| Crystal | Case | Method | Remark | Result |
|---|---|---|---|---|
| amorphous SiO2 with 4.1 OH per nm² | I atom (bonded to Ti; accepting an H bond from O; one of 2 alike) of intact adsorbed TiI4, coverage 0.69 per nm² | PBEsol ΔSCF on r2SCAN+rVV10 geometries | its lab check passed, but had no case like this; one small patch, and a learned potential made the glass; the surface is metastable, as it has a lower form | BE(I 3d5/2) relative to E_vac of the surface prior to adsorption (single-line experimental calibration) 624.75 eV |
| clean Ir(111) | I atom (bonded to 3 Ir of the surface; one of 2 alike) of reacted SiH2I2 (split into SiH (on Ir), H (on Ir) and 2 × I (on Ir)), adsorbate coverage of 0.98 per nm² | r2SCAN ΔSCF on r2SCAN+rVV10 geometries | its lab check passed, but had no case like this; other products may be lower | EB(I 3d5/2) (EF = 0, calibrated to one experimental line) 619.86 eV |
| amorphous Al2O3 with 7.2 OH per nm² | I atom (bonded to Hf, and to Al of the surface) of intact adsorbed HfI4, coverage 0.90 per nm² | HSE06 ΔSCF on r2SCAN+rVV10 geometries | its lab check passed, but had no case like this; one small patch, and a learned potential made the glass; the surface is metastable, as it has a lower form; a bond of the surface opens | BE(I 3d5/2) relative to E_vac of the surface prior to adsorption (single-line experimental calibration) 624.00 eV |
| Cl–Si(100)(2×1) with one Si–Cl bond per dimer atom | I atom (bonded to Si of the surface) of reacted HfI4 (split into ClHfI3 (with Cl from the slab, with no bond to the surface) and I (on Si)), adsorbate coverage of 0.85 per nm² | r2SCAN ΔSCF on r2SCAN+rVV10 geometries | its lab check passed, but had no case like this; other products may be lower | BE(I 3d5/2) relative to E_vac of the surface prior to adsorption (single-line experimental calibration) 625.02 eV |
| amorphous Si3N4 with 4.3 NH2 and 4.3 NH per nm² | I atom (bonded to Hf; one of 4 alike) of intact adsorbed HfI4, coverage 0.86 per nm² | PBEsol ΔSCF on r2SCAN+rVV10 geometries | its lab check passed, but had no case like this; one small patch, and a learned potential made the glass; the surface is metastable, as it has a lower form; at best metastable, as a reacted form is lower | BE(I 3d5/2) relative to E_vac of the surface prior to adsorption (single-line experimental calibration) 623.07 eV |
| (111)-oriented CoSi2 with a bare surface ending in the atomic planes Si, Co, Si | I atom (bonded to Si) of intact adsorbed SiH2I2, adsorbate coverage of 0.91 per nm² | PBEsol ΔSCF on r2SCAN+rVV10 geometries | its lab check passed, but had no case like this; at best metastable, as a reacted form is lower | EB(I 3d5/2) (EF = 0, calibrated to one experimental line) 620.33 eV |